DFT results

compound & theory & remark & thermochemical threshold energy at 0 K [eV] \\
\hline
gas-phase ion-pair formation e⁻ + InH3(OMe2) → InH2(OMe2)⁺ + H⁻ + e⁻ & B2GP-PLYP-D3(BJ)//ωB97X-D3(BJ) & not checked against measurements & 8.03 \\
the gas-phase dissociative electron attachment e⁻ + CClBr2 → CBr2 + Cl⁻ & PBE0-D3(BJ)//ωB97X-D3(BJ) & not checked against measurements & -0.35 \\